DD-PBE0 on HSE06 geometries gives a Ge vacancy defect (Vac_Ge) in zinc-blende Si0.5Ge0.5 (an ordered alloy, charge -3, spin 1/2, about C2v symmetry, nucleus: Si with 4 Ge at 2.40 to 2.43 Å, 4.32 Å from the atom with the most spin, mean of 4 alike) (remark: a lower, rearranged state exists; the state is in doubt) a Voronoi spin population of the atom of 0.017 electrons.
DD-PBE0 on HSE06 geometries predicts that a Te-vacancy complex (Te_Si–Vac_Si) in c-Si (charge -1, spin 1/2, about Cs symmetry, nucleus: Si with 4 Si at 2.36 to 2.39 Å, 4.05 Å from the atom with the most spin, mean of 2 alike) has a Voronoi spin population of the atom of 0.031 electrons.
HSE06 hybrid DFT gives an As–vacancy defect pair (As_Si–Vac_Si) in alpha-quartz SiO2 (charge 0, spin 1/2, about C1 symmetry, nucleus: Si with 4 O at 1.60 to 1.62 Å, 3.6 Å from the atom with the most spin) a Voronoi spin population of the atom of 0.000 electrons.
r2SCAN on HSE06 geometries predicts that a N–F defect pair (N_C–F_i) in 4H-SiC (P6_3mc, hexagonal) (4H polytype, charge +1, spin 1/2, on the quasi-cubic site of C, about Cs symmetry, nucleus: C with 4 Si at 1.87 to 1.89 Å, 4.31 Å from the atom with the most spin) (remark: this charge is never the stable one) has a Voronoi spin population of the atom of 0.003 electrons.
HSE06 hybrid DFT gives Si on Hf's site in monoclinic HfO2 (P21/c) (charge -1, spin 1/2, about C1 symmetry, nucleus: Si with 3 O at 1.67 to 1.70 Å, part of the defect and with the most spin) a Voronoi spin population of the atom of 0.612 electrons, a s-orbital spin population in the atom's PAW sphere of 0.187 electrons, an integrated p spin density inside the atomic PAW sphere of 0.175 electrons and an atomic d spin population ρd (PAW sphere) of 0.006 electrons.
PBEsol on HSE06 geometries predicts that a N atom occupying an O lattice site (N_O) in tetragonal HfSiO4 (I4_1/amd, tetragonal) (charge +3, spin 1, about C1 symmetry, nucleus: Hf with 8 O at 2.00 to 2.68 Å, 3.66 Å from the atom with the most spin) (remark: this charge is never the stable one; a lower, rearranged state exists) has a Voronoi spin population of the atom of 0.009 electrons.
HSE06 hybrid DFT gives a Ti–vacancy defect pair (Ti_Ga–Vac_Ga) in β-Ga2O3 (charge 0, spin 1, on the Ga site with 4 O at a mean 1.84 Å and the Ga site with 4 O at a mean 1.84 Å, about C2h symmetry, nucleus: Ti with 6 O at 1.96 to 1.97 Å, part of the defect, 3.71 Å from the atom with the most spin) a Voronoi spin population of the atom of -0.001 electrons and an atomic d spin population ρd (PAW sphere) of -0.001 electrons.
HSE06 hybrid DFT gives a divacancy (V2) (Vac_Ge–Vac_Ge) in α-Ge (at the measured lattice, charge -1, spin 1/2, about Cs symmetry, nucleus: Ge with 3 Ge at 2.48 to 2.50 Å, with the most spin, mean of 2 alike) (remark: this charge is never the stable one; may be spin-contaminated) a Voronoi spin population of the atom of 0.221 electrons, a s-orbital spin population in the atom's PAW sphere of 0.048 electrons, an integrated p spin density inside the atomic PAW sphere of 0.086 electrons and an atomic d spin population ρd (PAW sphere) of 0.001 electrons.